[RPBE] O vacancy near the interface of SiO2 on Si0.75Ge0.25(001) at the in-plane lattice constant of Si, 0.9 Å into the Si0.75Ge0.25 from interface 1, total charge 0, reaction: Si-Si + H2 → Si-H + H-Si (remark: one path at one site in one model; the reactants have a lower arrangement; not checked against measurements): initial-state energy on the reaction path, measured from the bare neutral site and isolated H2 = 0.48 eV
[r²SCAN+rVV10] O-vacancy defect near the interface between Al2O3 and GaN(0001), 1.1 Å into the amorphous Al2O3 from interface 1, the Ga face, (0001), of GaN against Al2O3, total charge 0, reaction: the O vacancy + H2 → 2 H on its cations (remark: one path at one site in one model; not checked against measurements): initial-state energy on the reaction path, measured from the bare neutral site and isolated H2 = 0.69 eV, apparent reaction barrier measured from the isolated neutral site and gaseous H2 = 1.10 eV, final-state energy relative to the isolated neutral site and gas-phase H2 = -0.67 eV